DFT results

crystal, symmetry, case, functional, result
In₄Ga₂As₅Sb, P3m1, "Si_As (site 1 of 5), x_Si = 20%", PBE, a 4.314 Å; c 21.10 Å; mean distance between the dopant and its 4 nearest neighbours 2.570 Å; atomic volume change ΔΩ/Ω_0 -0.947 %
GeSb2STe3, R3m, -, rev-vdW-DF2, a 4.188 Å; c 39.88 Å